HfZr5N6 (hafnium zirconium nitride) (P-6m2), under +2.25% shear between [0001] and [1-100]
functional: PET-OMat-S (machine-learned potential)
energy relative to the unstrained structure: 2.120 meV atom⁻¹
τ: 2.499 GPa